## SiO2(0.4 nm)/HfO2(2.5 nm)/NbN heterostructure whose capping and oxygen planes respectively contain 2 Sc and 3 N atoms
PBE results
work of separation: 5.75 J/m²

## Al/2-layer AlP/Si(110) heterostructure
PBEsol results
work of separation: 2.02 J/m²
pinning slope S: 0.072

## TaN/HfO2/SiO2 (t_HfO2 = 1.8 nm, t_SiO2 = 0.7 nm, O plane with 3 N)
PBE results
work of separation: 6.92 J/m²

## Ti contact to InP(110) with 2 monolayers of interfacial MgS
PBEsol results
work of separation: 1.24 J/m²

## La-first Y3Si5/Si interface with 1/3 B in plane 1 and a doping concentration of 2.5 × 10²⁰ cm⁻³
PBE results
work of separation: 2.30 J/m²
Fermi level's depth in the slab's own bands: 0.00 eV
log10 of the p-type contact resistivity: -8.68 Ω cm²

## MoC/HfO2 (2.1 nm)/SiO2 (0.7 nm) gate stack with 3 vacancies in the oxygen plane, 4 vacancies in the contact plane and 3 N plus 1 O in the second plane
PBE results
work of separation: 8.29 J/m²

## CoSi2 on Si, type B, 2/3 Al in plane 1, doped to 3 × 10²⁰ cm⁻³
PBE results
work of separation: 2.81 J/m²
Fermi level's depth in the slab's own bands: 0.00 eV
log10 of the n-type contact resistivity: -8.83 Ω cm²
log10 of the p-type contact resistivity: -9.09 Ω cm²

## 1.8 nm HfO2 film on 0.77 nm SiO2 with a top electrode of TiC, 1 N in the oxygen atomic layer and 4 Hf in the contact layer
PBEsol results
work of separation: 5.43 J/m²